r²SCAN predicts that neutral Vac(Si) (next to 3 Ge, 4 Mo, 2 Si and 1 V) in monoclinic Ge₅Mo₃Si₃V (Pm, No. 6) (cell size N_atoms = 24) has an average displacement of first-nearest-neighbor atoms away from the defect site of 0.016 Å and a maximum displacement of a host atom from its unrelaxed position of 0.083 Å.
r²SCAN predicts that neutral V(Sb) (site 4 of 4) in trigonal Ga₃InSb₄ (P3m1, No. 156) (cell size N_atoms = 32) has an average displacement of first-nearest-neighbor atoms away from the defect site of -0.254 Å and a maximum displacement of a host atom from its unrelaxed position of 0.500 Å.
r²SCAN predicts that neutral V(P) (site 4 of 4) in monoclinic Al₇As₄InP₄ (Pm, No. 6) (cell size N_atoms = 32) has an average displacement of first-nearest-neighbor atoms away from the defect site of -0.139 Å and a maximum displacement of a host atom from its unrelaxed position of 0.702 Å.
r²SCAN predicts that neutral Pt(Ge) (site 2 of 3) in tetragonal Ge₄MgPt₃Y₂ (P4̄m2, No. 115) (cell size N_atoms = 30) has an average displacement of first-nearest-neighbor atoms away from the defect site of 0.205 Å and a maximum displacement of a host atom from its unrelaxed position of 0.222 Å.